Relaxed structures from a DFT study of Cd on Ga's site next to P on N's site in GaN (P63mc)

They can include metastable forms and reference structures, such as a clean host or a free molecule. Learned potentials proposed many of the starting structures, and made any amorphous part.

A periodic cell (CdGa149N149P, net moment 1 μB), relaxed in HSE06:
300
Lattice="15.9242 0 0 -7.9621 13.7908 0 0 0 15.534" pbc="T T T"
Ga 0.003 1.825 0
Ga 12.746 1.835 0.002
Ga 3.175 1.851 0.001
Ga 9.563 1.859 0
Ga -1.621 4.535 0.005
Ga 1.604 4.554 0.006
Ga 11.134 4.58 0
Ga 3.171 7.363 0.011
Ga 4.821 10.125 0.006
Ga 7.947 10.116 0.001
Ga 3.224 12.928 0.005
Ga 6.383 12.876 0.001
Ga -0.039 7.094 0.12
Cd -1.901 10.292 0.126
Ga 1.799 10.277 0.12
N 6.371 1.842 1.948
N 9.552 7.353 1.948
N -4.772 10.103 1.948
N -6.361 12.867 1.949
N -3.173 12.872 1.948
N 0.004 1.832 1.954
N 3.186 1.836 1.953
N 9.561 1.843 1.954
N 12.746 1.835 1.955
N -1.595 4.581 1.96
N 1.597 4.583 1.959
N 4.775 4.598 1.952
N 7.961 4.598 1.952
N 11.147 4.589 1.954
N -3.186 7.344 1.958
N 0.001 7.299 2.035
N 3.181 7.358 1.965
N 6.368 7.357 1.952
N 1.641 10.141 2.035
N 4.792 10.117 1.959
N 7.965 10.114 1.953
N 0.01 12.878 1.958
N 3.198 12.882 1.96
N 6.378 12.872 1.954
N -1.586 10.11 2.227
Ga 1.597 0.913 2.589
Ga 4.781 0.921 2.587
Ga 7.965 0.93 2.587
Ga 11.152 0.929 2.596
Ga 14.336 0.917 2.592
Ga 0.001 3.668 2.594
Ga 3.191 3.67 2.594
Ga 6.37 3.679 2.587
Ga 9.552 3.679 2.591
Ga 12.734 3.669 2.596
Ga -1.616 6.411 2.63
Ga 1.613 6.41 2.628
Ga 4.78 6.434 2.589
Ga 7.961 6.435 2.587
Ga 11.14 6.428 2.587
Ga -3.2 9.168 2.648
Ga 0.029 9.177 2.619
Ga 3.218 9.189 2.628
Ga 6.38 9.193 2.594
Ga 9.555 9.191 2.587
Ga -4.765 11.945 2.581
Ga -1.577 11.978 2.648
Ga 1.602 11.985 2.63
Ga 4.787 11.957 2.594
Ga 7.97 11.952 2.589
N 1.595 0.918 4.54
N 4.778 0.924 4.539
N 7.965 0.929 4.54
N 11.149 0.924 4.546
N 14.334 0.919 4.544
N 0.002 3.672 4.545
N 3.189 3.675 4.544
N 6.369 3.68 4.539
N 9.552 3.679 4.542
N 12.737 3.674 4.546
N 4.782 6.433 4.542
N 7.96 6.435 4.539
N 11.14 6.429 4.54
N 6.374 9.192 4.544
N 9.551 9.192 4.539
N -4.774 11.95 4.537
N 4.783 11.954 4.545
N 7.965 11.951 4.54
N -1.6 6.426 4.571
N 1.605 6.423 4.569
N -3.205 9.177 4.591
N 0.027 9.179 4.577
N 3.202 9.19 4.569
N -1.588 11.978 4.591
N 1.598 11.964 4.571
Ga 0.003 1.834 5.179
Ga 3.186 1.838 5.177
Ga 6.37 1.843 5.175
Ga 9.556 1.844 5.179
Ga 12.742 1.838 5.182
Ga -1.593 4.583 5.185
Ga 1.596 4.584 5.187
Ga 4.779 4.596 5.18
Ga 7.961 4.598 5.177
Ga 11.144 4.594 5.179
Ga -3.198 7.341 5.196
Ga 0.005 7.344 5.191
Ga 3.196 7.349 5.19
Ga 6.371 7.354 5.18
Ga 9.552 7.353 5.175
Ga -4.788 10.115 5.186
Ga -1.587 10.11 5.158
Ga 1.605 10.115 5.191
Ga 4.791 10.118 5.187
Ga 7.964 10.113 5.177
Ga -6.367 12.87 5.173
Ga -3.192 12.88 5.186
Ga 0.006 12.89 5.196
Ga 3.196 12.879 5.185
Ga 6.375 12.872 5.179
N 0 1.837 7.131
N 3.183 1.841 7.129
N 6.368 1.844 7.127
N 9.556 1.842 7.13
N 12.741 1.838 7.132
N -1.593 4.585 7.131
N 1.592 4.589 7.134
N 4.776 4.598 7.132
N 7.96 4.598 7.13
N 11.145 4.594 7.13
N -3.194 7.345 7.137
N 0 7.347 7.141
N 3.191 7.352 7.135
N 6.368 7.356 7.132
N 9.55 7.354 7.127
N -4.79 10.118 7.132
N -1.595 10.115 7.124
N 1.599 10.118 7.141
N 4.784 10.118 7.134
N 7.959 10.115 7.129
N -6.373 12.874 7.125
N -3.195 12.88 7.132
N 0.005 12.885 7.137
N 3.196 12.879 7.131
N 6.372 12.873 7.131
Ga -3.194 9.192 7.742
Ga -1.595 11.962 7.742
Ga 1.592 0.919 7.765
Ga 4.776 0.927 7.764
Ga 7.962 0.931 7.768
Ga 11.148 0.924 7.768
Ga 14.333 0.919 7.767
Ga 0 3.672 7.769
Ga 3.186 3.676 7.769
Ga 6.368 3.68 7.767
Ga 9.552 3.679 7.766
Ga 12.736 3.675 7.768
Ga -1.6 6.424 7.752
Ga 1.6 6.428 7.757
Ga 4.78 6.435 7.773
Ga 7.959 6.436 7.767
Ga 11.137 6.431 7.768
Ga -0.003 9.196 7.751
Ga 3.195 9.192 7.757
Ga 6.371 9.194 7.769
Ga 9.548 9.192 7.764
Ga -4.784 11.956 7.762
Ga 1.599 11.965 7.752
Ga 4.782 11.955 7.769
Ga 7.963 11.953 7.765
N 1.591 0.921 9.717
N 4.774 0.933 9.712
N 7.96 0.933 9.715
N 11.146 0.925 9.718
N 14.332 0.92 9.719
N -0.002 3.676 9.72
N 3.184 3.68 9.72
N 6.366 3.683 9.719
N 9.55 3.681 9.717
N 12.734 3.676 9.718
N -1.607 6.42 9.694
N 1.603 6.427 9.703
N 4.774 6.438 9.725
N 7.956 6.437 9.719
N 11.135 6.431 9.715
N -3.208 9.186 9.689
N -0.006 9.198 9.714
N 3.198 9.189 9.703
N 6.367 9.194 9.72
N 9.541 9.19 9.712
N -4.785 11.957 9.707
N -1.597 11.977 9.689
N 1.599 11.973 9.694
N 4.778 11.955 9.72
N 7.96 11.954 9.717
Ga -3.192 7.347 10.333
Ga -0.007 7.325 10.288
Ga -4.793 10.117 10.334
Ga -1.633 10.137 10.281
Ga 1.616 10.135 10.288
Ga -3.196 12.884 10.334
Ga 0.004 12.882 10.333
Ga -0.001 1.838 10.355
Ga 3.181 1.843 10.352
Ga 6.367 1.845 10.354
Ga 9.554 1.844 10.354
Ga 12.739 1.839 10.353
Ga -1.598 4.59 10.353
Ga 1.591 4.594 10.354
Ga 4.775 4.6 10.357
Ga 7.959 4.599 10.355
Ga 11.142 4.596 10.354
Ga 3.181 7.358 10.355
Ga 6.366 7.356 10.357
Ga 9.549 7.355 10.354
Ga 4.779 10.116 10.354
Ga 7.957 10.115 10.352
Ga -6.373 12.873 10.353
Ga 3.188 12.88 10.353
Ga 6.371 12.873 10.355
N -0.014 7.317 12.229
N 1.619 10.145 12.229
N -1.658 10.152 12.221
N -0.001 1.838 12.308
N 3.177 1.847 12.302
N 6.368 1.845 12.306
N 9.556 1.845 12.304
N 12.742 1.838 12.304
N -1.596 4.587 12.305
N 1.586 4.599 12.308
N 4.771 4.604 12.31
N 7.958 4.6 12.306
N 11.143 4.593 12.304
N -3.188 7.335 12.279
N 3.169 7.365 12.315
N 6.36 7.357 12.31
N 9.549 7.354 12.306
N -4.806 10.122 12.277
N 4.773 10.118 12.308
N 7.951 10.116 12.302
N -6.375 12.875 12.306
N -3.207 12.892 12.277
N 0.016 12.884 12.279
N 3.192 12.88 12.305
N 6.371 12.873 12.308
Ga -0.031 9.212 12.619
Ga 1.592 0.92 12.941
Ga 4.771 0.931 12.935
Ga 7.964 0.926 12.942
Ga 11.148 0.927 12.939
Ga 14.332 0.92 12.942
Ga -0.004 3.674 12.943
Ga 3.18 3.682 12.94
Ga 6.365 3.683 12.943
Ga 9.55 3.681 12.943
Ga 12.733 3.673 12.939
Ga -1.6 6.428 12.934
Ga 1.574 6.439 12.938
Ga 4.766 6.443 12.948
Ga 7.955 6.437 12.943
Ga 11.142 6.431 12.942
Ga -3.222 9.179 12.897
Ga 3.173 9.209 12.938
Ga 6.364 9.196 12.94
Ga 9.542 9.195 12.935
Ga -4.778 11.953 12.93
Ga -1.598 11.992 12.897
Ga 1.596 11.963 12.934
Ga 4.779 11.958 12.943
Ga 7.961 11.953 12.941
N -3.403 9.06 14.795
P 0.065 9.156 14.847
N -1.585 12.208 14.795
N 1.594 0.916 14.896
N 11.158 0.949 14.892
N 14.335 0.918 14.896
N 4.759 0.974 14.887
N 7.981 0.968 14.894
N -0.002 3.661 14.901
N 3.189 3.676 14.892
N 6.363 3.692 14.895
N 9.544 3.684 14.894
N 12.719 3.654 14.892
N -1.64 6.351 14.897
N 1.604 6.386 14.902
N 4.762 6.445 14.902
N 7.946 6.434 14.895
N 11.114 6.396 14.894
N 3.234 9.21 14.902
N 6.373 9.191 14.892
N 9.498 9.183 14.887
N -4.771 11.949 14.891
N 1.642 12.036 14.897
N 4.791 11.962 14.901
N 7.966 11.953 14.896
Ga 6.372 1.854 15.525
Ga 4.774 4.604 15.532
Ga 7.957 4.6 15.531
Ga -3.221 7.314 15.53
Ga 9.542 7.346 15.525
Ga 6.362 7.355 15.532
Ga -4.847 10.093 15.518
Ga -6.365 12.869 15.529
Ga -3.202 12.942 15.518
Ga 0.018 12.923 15.53

A periodic cell (CdGa149N149P, charge -1), relaxed in HSE06:
300
Lattice="15.9242 0 0 -7.9621 13.7908 0 0 0 15.534" pbc="T T T"
Ga 4.772 4.594 -0.001
Ga 7.962 4.6 0
Ga 11.151 4.594 -0.001
Ga 6.373 7.353 0
Ga 9.551 7.353 0
Ga 7.962 10.119 -0.001
P 0 1.838 2.003
N 3.273 1.833 1.954
N 6.398 1.846 1.952
N 9.526 1.846 1.952
N 12.65 1.833 1.953
N 4.78 4.598 1.955
N 7.962 4.601 1.953
N 11.144 4.598 1.955
N -1.632 4.676 1.953
N 1.632 4.676 1.953
N -3.206 7.376 1.952
N 0 7.37 1.953
N 3.205 7.376 1.952
N 6.373 7.352 1.953
N 9.55 7.352 1.953
N -4.77 10.084 1.952
N -1.593 10.113 1.952
N 1.592 10.113 1.952
N 4.769 10.084 1.952
N 7.962 10.11 1.955
N -6.321 12.797 1.954
N 6.32 12.797 1.954
N -3.172 12.863 1.953
N 0 12.871 1.952
N 3.171 12.863 1.953
Ga 4.833 0.914 2.59
Ga 7.962 0.917 2.593
Ga 11.09 0.914 2.59
Ga 3.178 3.673 2.585
Ga 6.371 3.68 2.586
Ga 9.552 3.68 2.586
Ga 12.745 3.673 2.585
Ga 4.781 6.435 2.586
Ga 7.962 6.435 2.588
Ga 11.143 6.435 2.586
Ga -1.616 6.487 2.59
Ga 1.616 6.487 2.59
Ga -3.183 9.195 2.593
Ga 0 9.202 2.586
Ga 3.182 9.195 2.593
Ga 6.371 9.19 2.586
Ga 9.552 9.19 2.586
Ga -4.745 11.906 2.59
Ga -1.586 11.947 2.586
Ga 1.585 11.947 2.586
Ga 4.744 11.905 2.59
Ga 7.962 11.959 2.586
Ga 1.799 0.8 2.674
Ga 14.125 0.8 2.674
Ga 0 3.916 2.673
N 4.795 0.915 4.548
N 7.962 0.915 4.546
N 11.128 0.916 4.548
N 3.185 3.677 4.548
N 6.372 3.677 4.541
N 9.551 3.677 4.541
N 12.739 3.677 4.548
N 4.778 6.438 4.541
N 7.962 6.435 4.543
N 11.145 6.438 4.541
N -1.599 6.453 4.548
N 1.598 6.453 4.548
N -3.182 9.195 4.546
N 0 9.198 4.542
N 3.181 9.195 4.546
N 6.368 9.191 4.541
N 9.555 9.191 4.541
N -4.765 11.938 4.548
N -1.588 11.949 4.542
N 1.588 11.949 4.542
N 4.765 11.937 4.548
N 7.962 11.951 4.548
N 1.649 0.886 4.618
N 14.275 0.886 4.618
N 0 3.743 4.618
Ga 0 1.838 5.111
Ga 3.213 1.843 5.206
Ga 6.377 1.84 5.182
Ga 9.546 1.84 5.182
Ga 12.711 1.843 5.206
Ga -1.611 4.618 5.206
Ga 1.61 4.618 5.206
Ga 4.78 4.598 5.172
Ga 7.962 4.598 5.177
Ga 11.143 4.598 5.172
Ga -3.191 7.361 5.182
Ga 0 7.361 5.179
Ga 3.19 7.361 5.182
Ga 6.37 7.354 5.177
Ga 9.553 7.354 5.178
Ga -4.775 10.105 5.182
Ga -1.591 10.114 5.18
Ga 1.591 10.114 5.18
Ga 4.774 10.105 5.182
Ga 7.962 10.109 5.172
Ga -6.36 12.844 5.206
Ga 6.36 12.844 5.206
Ga -3.18 12.868 5.179
Ga 0 12.869 5.18
Ga 3.179 12.868 5.179
N 0 1.838 7.097
N 3.199 1.843 7.149
N 6.374 1.841 7.133
N 9.549 1.841 7.133
N 12.725 1.843 7.15
N -1.604 4.606 7.15
N 1.603 4.606 7.149
N 4.785 4.601 7.125
N 7.962 4.598 7.131
N 11.139 4.601 7.125
N -3.19 7.358 7.133
N 0 7.359 7.13
N 3.189 7.358 7.133
N 6.371 7.354 7.13
N 9.553 7.354 7.131
N -4.777 10.108 7.133
N -1.592 10.113 7.133
N 1.592 10.113 7.133
N 4.777 10.108 7.133
N 7.962 10.104 7.125
N -6.367 12.856 7.15
N -3.181 12.869 7.13
N 0 12.871 7.133
N 3.18 12.869 7.13
N 6.367 12.856 7.15
Ga 1.588 0.921 7.748
Ga 14.335 0.921 7.748
Ga 0 3.672 7.748
Ga 4.786 0.915 7.769
Ga 7.962 0.919 7.77
Ga 11.138 0.915 7.769
Ga 3.196 3.684 7.767
Ga 6.371 3.679 7.768
Ga 9.553 3.679 7.768
Ga 12.728 3.684 7.768
Ga -1.594 6.445 7.769
Ga 1.593 6.445 7.769
Ga 4.779 6.436 7.768
Ga 7.962 6.435 7.768
Ga 11.144 6.436 7.768
Ga -3.185 9.194 7.77
Ga 0 9.195 7.77
Ga 3.184 9.194 7.77
Ga 6.37 9.191 7.768
Ga 9.553 9.191 7.768
Ga -4.77 11.946 7.769
Ga 4.769 11.946 7.769
Ga 7.962 11.938 7.768
Ga -1.591 11.951 7.77
Ga 1.591 11.951 7.77
N 1.594 0.918 9.705
N 4.788 0.913 9.714
N 7.962 0.918 9.719
N 11.136 0.913 9.714
N 14.329 0.918 9.705
N 0 3.679 9.705
N 3.196 3.684 9.707
N 6.371 3.678 9.719
N 9.553 3.678 9.719
N 12.727 3.684 9.707
N -1.593 6.448 9.714
N 1.593 6.448 9.714
N 4.779 6.436 9.719
N 7.962 6.435 9.72
N 11.145 6.436 9.719
N -3.184 9.194 9.719
N 0 9.196 9.72
N 3.184 9.194 9.719
N 6.37 9.192 9.719
N 9.554 9.192 9.719
N -4.767 11.945 9.714
N 4.767 11.945 9.714
N 7.962 11.938 9.707
N -1.591 11.951 9.72
N 1.59 11.951 9.72
Ga 0 1.838 10.349
Ga 3.194 1.843 10.328
Ga 12.729 1.843 10.328
Ga -1.602 4.603 10.328
Ga 1.601 4.603 10.328
Ga -6.369 12.86 10.328
Ga 6.368 12.86 10.328
Ga 6.371 1.839 10.357
Ga 9.552 1.839 10.357
Ga 4.78 4.598 10.36
Ga 7.962 4.597 10.358
Ga 11.144 4.598 10.36
Ga -3.187 7.356 10.357
Ga 0 7.357 10.359
Ga 3.186 7.356 10.357
Ga 6.369 7.355 10.358
Ga 9.554 7.355 10.358
Ga -4.777 10.111 10.357
Ga -1.593 10.113 10.358
Ga 1.592 10.113 10.358
Ga 4.776 10.111 10.357
Ga 7.962 10.11 10.36
Ga -3.183 12.87 10.359
Ga 0 12.871 10.358
Ga 3.183 12.87 10.359
N 0 1.838 12.304
N 6.376 1.841 12.304
N 9.548 1.841 12.304
N 3.215 1.853 12.264
N 12.709 1.853 12.264
N -1.621 4.616 12.264
N 1.62 4.616 12.264
N 4.783 4.6 12.31
N 7.962 4.598 12.309
N 11.141 4.6 12.31
N -3.191 7.359 12.304
N 0 7.356 12.308
N 3.19 7.359 12.304
N 6.371 7.354 12.309
N 9.553 7.354 12.309
N -4.777 10.106 12.304
N -1.592 10.113 12.308
N 1.592 10.113 12.308
N 4.776 10.106 12.304
N 7.962 10.106 12.31
N -6.367 12.837 12.264
N 6.367 12.837 12.264
N -3.184 12.871 12.308
N 0 12.871 12.308
N 3.184 12.871 12.308
Ga 1.645 0.889 12.878
Ga 4.782 0.922 12.946
Ga 7.962 0.919 12.944
Ga 11.142 0.922 12.946
Ga 14.279 0.889 12.878
Ga 0 3.738 12.878
Ga 3.182 3.676 12.937
Ga 6.37 3.677 12.946
Ga 9.553 3.677 12.946
Ga 12.741 3.676 12.937
Ga -1.598 6.438 12.946
Ga 1.597 6.438 12.946
Ga 4.777 6.436 12.946
Ga 7.962 6.435 12.945
Ga 11.146 6.436 12.946
Ga -3.186 9.193 12.944
Ga 0 9.193 12.946
Ga 3.185 9.193 12.944
Ga 6.369 9.193 12.946
Ga 9.554 9.193 12.946
Ga -4.778 11.946 12.946
Ga 4.777 11.946 12.946
Ga -1.593 11.952 12.946
Ga 1.592 11.952 12.946
Ga 7.962 11.954 12.937
N 1.84 0.776 14.759
N 14.083 0.776 14.759
N 0 3.964 14.759
N 4.831 0.915 14.893
N 7.962 0.916 14.892
N 11.092 0.915 14.893
N 3.182 3.676 14.896
N 6.373 3.681 14.899
N 9.551 3.681 14.899
N 12.741 3.676 14.896
N 4.782 6.436 14.899
N 7.962 6.435 14.896
N 11.141 6.436 14.899
N -1.617 6.484 14.893
N 1.616 6.484 14.893
N -3.182 9.195 14.892
N 0 9.201 14.896
N 3.182 9.195 14.893
N 6.371 9.189 14.899
N 9.552 9.189 14.899
N -4.747 11.906 14.893
N -1.586 11.948 14.896
N 1.585 11.948 14.896
N 4.747 11.907 14.893
N 7.962 11.954 14.896
Cd 0 1.838 15.192
Ga 3.218 1.819 15.522
Ga 6.387 1.841 15.532
Ga 9.536 1.841 15.532
Ga 12.706 1.819 15.522
Ga -1.592 4.635 15.522
Ga 1.591 4.635 15.522
Ga -3.196 7.369 15.532
Ga 0 7.359 15.524
Ga 3.195 7.369 15.532
Ga -4.771 10.096 15.532
Ga -1.593 10.113 15.529
Ga 1.592 10.113 15.53
Ga 4.77 10.096 15.532
Ga -6.336 12.852 15.522
Ga -3.181 12.869 15.524
Ga 0 12.871 15.529
Ga 3.181 12.869 15.524
Ga 6.336 12.852 15.522

A periodic cell (CdGa149N149P, net moment 1 μB), relaxed in DD-r2SCAN (18.4% exact exchange):
300
Lattice="15.8551 0 0 -7.9275 13.7309 0 0 0 15.4707" pbc="T T T"
Ga 0.003 1.817 0.001
Ga 3.161 1.843 0.001
Ga 12.691 1.827 0.002
Ga 9.522 1.851 0
Ga -1.614 4.514 0.005
Ga 1.597 4.534 0.006
Ga 11.085 4.559 0
Ga 3.157 7.331 0.011
Ga 4.799 10.08 0.006
Ga 7.911 10.072 0.001
Ga 6.356 12.82 0.001
Ga 3.211 12.871 0.005
Ga -0.039 7.064 0.12
Cd -1.898 10.25 0.128
Ga 1.79 10.232 0.12
N 0.005 1.823 1.945
N 3.172 1.828 1.945
N 6.343 1.834 1.94
N 9.52 1.835 1.946
N 12.691 1.827 1.947
N 4.755 4.577 1.944
N 7.927 4.577 1.943
N 11.098 4.569 1.946
N -3.171 7.311 1.95
N 6.341 7.324 1.944
N 9.511 7.32 1.94
N -4.75 10.058 1.939
N 7.931 10.07 1.945
N -6.333 12.81 1.941
N -3.158 12.815 1.939
N 0.01 12.821 1.95
N 6.351 12.815 1.945
N -1.588 4.56 1.952
N 1.59 4.562 1.951
N 0.001 7.267 2.028
N 3.167 7.325 1.957
N 1.635 10.096 2.028
N 4.771 10.072 1.951
N 3.184 12.826 1.952
N -1.577 10.064 2.222
Ga 1.59 0.909 2.578
Ga 4.76 0.916 2.577
Ga 7.931 0.925 2.576
Ga 11.104 0.924 2.585
Ga 14.274 0.912 2.582
Ga 0.001 3.651 2.584
Ga 3.178 3.653 2.584
Ga 6.342 3.663 2.576
Ga 9.51 3.663 2.581
Ga 12.679 3.652 2.585
Ga -1.609 6.383 2.62
Ga 1.606 6.381 2.618
Ga 4.76 6.406 2.579
Ga 7.926 6.407 2.576
Ga 11.092 6.4 2.576
Ga -3.185 9.127 2.639
Ga 0.03 9.136 2.611
Ga 3.204 9.149 2.618
Ga 9.514 9.15 2.577
Ga 6.352 9.152 2.584
Ga -4.744 11.893 2.57
Ga -1.569 11.926 2.639
Ga 1.595 11.932 2.62
Ga 4.766 11.904 2.584
Ga 7.936 11.899 2.578
N 1.588 0.913 4.521
N 4.757 0.919 4.52
N 7.931 0.924 4.521
N 11.101 0.919 4.527
N 14.272 0.914 4.525
N 0.002 3.656 4.526
N 3.175 3.658 4.526
N 6.342 3.663 4.521
N 9.511 3.663 4.524
N 12.682 3.657 4.527
N 4.761 6.405 4.523
N 7.926 6.407 4.521
N 11.092 6.4 4.521
N 6.347 9.152 4.526
N 9.51 9.151 4.52
N -4.753 11.898 4.518
N 4.762 11.901 4.526
N 7.93 11.899 4.521
N -1.593 6.397 4.553
N 1.598 6.395 4.55
N -3.191 9.137 4.573
N 0.028 9.138 4.561
N 3.188 9.149 4.55
N -1.581 11.925 4.573
N 1.591 11.911 4.553
Ga -1.58 10.066 5.138
Ga 0.003 1.825 5.159
Ga 3.172 1.829 5.156
Ga 6.342 1.834 5.154
Ga 9.515 1.835 5.158
Ga 12.687 1.829 5.161
Ga -1.586 4.563 5.164
Ga 1.589 4.563 5.166
Ga 4.759 4.576 5.159
Ga 7.926 4.578 5.156
Ga 11.095 4.573 5.158
Ga -3.184 7.308 5.176
Ga 0.005 7.311 5.17
Ga 3.182 7.317 5.17
Ga 6.344 7.321 5.159
Ga 9.51 7.321 5.154
Ga -4.767 10.071 5.166
Ga 1.598 10.07 5.17
Ga 4.77 10.073 5.166
Ga 7.929 10.069 5.156
Ga -6.339 12.813 5.152
Ga -3.178 12.824 5.166
Ga 0.007 12.834 5.176
Ga 3.183 12.823 5.164
Ga 6.348 12.815 5.159
N 0 1.828 7.101
N 3.169 1.832 7.099
N 6.341 1.835 7.097
N 9.515 1.834 7.1
N 12.686 1.829 7.103
N -1.586 4.564 7.102
N 1.585 4.568 7.105
N 4.755 4.578 7.103
N 7.925 4.578 7.1
N 11.097 4.574 7.1
N -3.18 7.312 7.108
N 0 7.315 7.112
N 3.177 7.32 7.106
N 6.34 7.323 7.103
N 9.508 7.321 7.097
N -4.769 10.074 7.103
N -1.588 10.07 7.095
N 1.593 10.073 7.112
N 4.764 10.074 7.105
N 7.925 10.07 7.099
N -6.345 12.817 7.095
N -3.181 12.824 7.103
N 0.005 12.828 7.108
N 3.182 12.822 7.102
N 6.345 12.816 7.101
Ga 1.585 0.914 7.733
Ga 4.755 0.922 7.732
Ga 7.927 0.926 7.736
Ga 11.099 0.919 7.736
Ga 14.271 0.914 7.736
Ga 0 3.656 7.738
Ga 3.172 3.66 7.737
Ga 6.341 3.663 7.736
Ga 9.511 3.663 7.735
Ga 12.681 3.658 7.736
Ga -1.593 6.395 7.721
Ga 1.593 6.4 7.726
Ga 4.759 6.406 7.741
Ga 7.925 6.407 7.736
Ga 11.089 6.402 7.736
Ga -3.181 9.151 7.71
Ga -0.002 9.155 7.72
Ga 3.181 9.151 7.726
Ga 6.344 9.153 7.737
Ga 9.506 9.151 7.732
Ga -4.763 11.903 7.73
Ga -1.588 11.909 7.71
Ga 1.592 11.912 7.721
Ga 4.761 11.903 7.738
Ga 7.928 11.9 7.733
N -3.195 9.145 9.649
N -1.59 11.924 9.649
N 1.584 0.916 9.677
N 4.753 0.929 9.672
N 7.926 0.928 9.675
N 11.098 0.921 9.678
N 14.269 0.915 9.679
N -0.002 3.659 9.681
N 3.17 3.664 9.68
N 6.338 3.666 9.679
N 9.508 3.664 9.677
N 12.679 3.659 9.678
N -1.6 6.391 9.655
N 1.596 6.399 9.664
N 4.753 6.409 9.685
N 7.921 6.408 9.679
N 11.086 6.402 9.675
N 3.184 9.149 9.664
N 9.5 9.15 9.672
N -0.006 9.157 9.674
N 6.339 9.153 9.68
N -4.764 11.904 9.668
N 1.592 11.92 9.655
N 4.757 11.902 9.681
N 7.926 11.901 9.677
Ga -0.007 7.293 10.247
Ga -1.625 10.092 10.239
Ga 1.608 10.09 10.247
Ga -0.001 1.829 10.313
Ga 3.167 1.834 10.31
Ga 6.34 1.836 10.312
Ga 9.512 1.835 10.312
Ga 12.684 1.83 10.312
Ga -1.591 4.57 10.311
Ga 1.584 4.574 10.313
Ga 4.754 4.579 10.315
Ga 7.924 4.579 10.313
Ga 11.094 4.575 10.312
Ga -3.178 7.314 10.291
Ga 3.167 7.325 10.314
Ga 6.339 7.324 10.315
Ga 9.507 7.322 10.312
Ga -4.773 10.072 10.292
Ga 4.758 10.072 10.313
Ga 7.923 10.071 10.31
Ga -6.345 12.817 10.312
Ga -3.182 12.828 10.292
Ga 0.004 12.825 10.291
Ga 3.175 12.823 10.311
Ga 6.343 12.816 10.313
N -3.174 7.302 12.228
N -0.014 7.284 12.179
N -4.786 10.078 12.227
N -1.652 10.107 12.171
N 1.612 10.1 12.179
N -3.193 12.836 12.227
N 0.016 12.828 12.228
N -0.001 1.829 12.257
N 3.163 1.839 12.252
N 6.34 1.836 12.256
N 9.515 1.836 12.254
N 12.687 1.829 12.253
N -1.589 4.566 12.254
N 1.579 4.578 12.257
N 4.75 4.584 12.26
N 7.923 4.579 12.256
N 11.094 4.572 12.254
N 3.155 7.332 12.265
N 6.333 7.325 12.26
N 9.507 7.321 12.256
N 4.752 10.074 12.257
N 7.916 10.072 12.252
N -6.347 12.818 12.255
N 3.178 12.824 12.254
N 6.343 12.817 12.257
Ga -0.032 9.172 12.57
Ga -3.209 9.138 12.843
Ga -1.591 11.94 12.843
Ga 1.585 0.916 12.889
Ga 4.75 0.926 12.882
Ga 7.929 0.922 12.89
Ga 11.099 0.923 12.887
Ga 14.269 0.915 12.889
Ga -0.004 3.657 12.891
Ga 3.166 3.665 12.887
Ga 6.338 3.667 12.891
Ga 9.508 3.664 12.89
Ga 12.678 3.657 12.887
Ga -1.593 6.399 12.881
Ga 1.567 6.41 12.885
Ga 4.745 6.414 12.895
Ga 7.921 6.408 12.891
Ga 11.094 6.403 12.89
Ga 3.16 9.168 12.885
Ga 6.336 9.156 12.887
Ga 9.5 9.154 12.882
Ga -4.757 11.9 12.877
Ga 1.589 11.911 12.881
Ga 4.758 11.905 12.891
Ga 7.927 11.9 12.889
N -3.392 9.018 14.733
N -1.578 12.159 14.733
N 1.587 0.912 14.835
N 11.11 0.944 14.831
N 14.273 0.913 14.835
N 4.737 0.97 14.826
N 7.946 0.965 14.833
N -0.002 3.645 14.84
N 12.664 3.637 14.831
N 3.175 3.66 14.831
N 6.336 3.676 14.834
N 9.503 3.667 14.833
N -1.633 6.322 14.836
N 1.596 6.358 14.841
N 4.741 6.416 14.841
N 7.912 6.406 14.834
N 11.065 6.366 14.833
P 0.063 9.117 14.787
N 9.456 9.143 14.826
N 3.219 9.17 14.841
N 6.345 9.15 14.831
N -4.75 11.896 14.83
N 4.77 11.91 14.84
N 7.931 11.9 14.835
N 1.635 11.984 14.836
Ga 6.344 1.846 15.462
Ga 4.753 4.583 15.469
Ga 7.922 4.58 15.468
Ga -3.207 7.28 15.466
Ga 6.334 7.323 15.469
Ga 9.501 7.313 15.462
Ga -4.827 10.047 15.455
Ga -6.336 12.812 15.466
Ga -3.188 12.887 15.455
Ga 0.019 12.868 15.466
